First-principles data

When I substituting for S (site 3 of 3) in Cu2ZnSnS4 in Pmn21 (1 in 16) is calculated with SOGGA (remark: doubtful), the net spin moment of the cell is 0.002 μB and the largest spin moment on one atom is 0.000 μB.

We ran DFT (r2SCAN) on the (100) surface of tetragonal Y₂Pd₂In in P4/mbm, no. 127 (t_film = 7.7 Å) and found that its density of states within about 0.2 eV of the Fermi level is 0.610 states/eV per atom.

We ran SOGGA on the point defect C_N (site 7 of 8) in monoclinic YSc₄In₃N₈ in Cm, no. 8 (1 out of 16) and found that its net spin moment of the cell is 0.941 μB and its largest spin moment on one atom is 0.202 μB.

When V3Cr5 in Im-3m is calculated with DFT (PBEsol), the density of states within about 0.4 eV of the Fermi level is 0.773 states/eV per atom.